First-principles data

A (113)-oriented surface of SrAg₂In₂ in No. 62 was studied in r2SCAN, where its surface energy equals 0.72 J/m².
Within the study of a defect (r2SCAN, against HSE06's band edges), lithium in an interstitial position (Liᵢ) in lead(IV) sulfide in No. 140 is found to have a defect's formation energy in mid-gap, under the growth that favours it of 1.31 eV and an interstitial's formation energy in mid-gap, from its element of -0.96 eV.
Within HSE06, LiCuHfSe₃ in No. 62 is found to have a calculated least direct gap of 1.15 eV and a calculated band gap with spin-orbit coupling of 1.13 eV.
A (112)-oriented surface of Sr₄Hf₃TiO₁₂ in No. 2 was studied in r2SCAN, where its surface energy equals 1.39 J/m².
A neutral missing nitrogen atom (v_N) in CaInN in No. 129 was studied in r2SCAN, where its change of the net moment by a vacancy equals 0.00 μB.
Within RPBE, a (01-15)-oriented surface of In₆Sn₇ in No. 166 is found to have a work function of 3.88 eV.
Within HSE06, La3MgAlS7 in P63 is found to have a formation energy of -2.08 eV per atom.
Within RPBE, a (001)-oriented surface of TiV₃ in No. 129 is found to have an adsorption energy of O by RPBE of -3.04 eV, an adsorption energy of CO by RPBE of -3.17 eV and an adsorption energy of O less that of CO by RPBE of 0.13 eV.